1. Ga2Hf2O7 in C2/m: DFT-HSE06 mean electron mass 0.43 m_e
2. Al4SnSb2Se in I-42m: SCAN+rVV10 (remark: doubtful) mean electron mass 0.18 m_e
3. InScGe2O7 in C2: MS1 mean electron mass 0.37 m_e
4. copper(I) phosphide in Pm-3m: optB88-vdW mean electron mass 0.31 m_e
5. ordered BaCl1.5Br0.5 in P-3m1: vdW-DF3-opt1 mean electron mass 0.44 m_e
6. CaSnSb2O8 in Cmmm: DFT-PBEsol mean electron mass 0.24 m_e
7. stannite Cu2CdSiTe4 in I-42m: mBJ (remark: doubtful) mean electron mass 0.27 m_e
8. Ag3NbS3Se in R3m: DFT-r2SCAN mean electron mass 1.33 m_e
9. AgF2H in R-3m, +2% biaxial strain in the (0001) plane: DFT (LDA) mean electron mass 0.55 m_e
10. Cu2MnSiSe4 in I-42m: AK13 mean electron mass 1.60 m_e
11. LaSn2BiO6 in R-3, on the lattice of LaSn2TaO6: DFT-PBEsol mean electron mass 1.06 m_e
12. Sr2AsF in R-3m: DFT-HSE06 mean electron mass 0.30 m_e
13. Cd3GeS3Te in Amm2, -4.5% biaxial strain in the (001) plane: GLLB-SC mean electron mass 0.36 m_e
14. HgSiCl6 in R-3: r²SCAN-L mean electron mass 0.50 m_e
15. silica in P6_322, -1.6% uniaxial strain along [0001]: TASK mean electron mass 0.60 m_e; vs experimental value: SiO2 (amorphous): electron mass 0.5 m_e (film, tunnelling effective mass, thermally grown thin oxide, Fowler-Nordheim tunnelling)
16. beta-lead(II) oxide, at 2 GPa: rev-vdW-DF2 mean electron mass 0.28 m_e
17. Cs2ThI6 in Fm-3m: DFT-PBEsol mean electron mass 0.94 m_e
18. MgHg2ZnTe4 in P-4m2: r²SCAN+rVV10+SOC mean electron mass 0.06 m_e
19. arsenic trioxide in P-42_1c: DFT-PBEsol mean electron mass 0.63 m_e
20. cubic potassium cadmium fluoride, on the lattice of RbCdF3: r²SCAN+rVV10 mean electron mass 0.46 m_e
21. Ag5Te2Cl in C2/m, on the lattice of Ag5Se2Cl: mTASK mean electron mass 0.25 m_e
22. CsCl-type cesium bromide, -1.6% biaxial strain in the (110) plane: DFT (LDA) mean electron mass 0.49 m_e
23. C6H16I2N2Pd in C2/c, at 4 GPa: rVV10 (remark: doubtful: the cell isn't fully relaxed) mean electron mass 1.00 m_e
24. BaAgCuSe2 in Cmme: DFT (LDA) (remark: doubtful) mean electron mass 0.46 m_e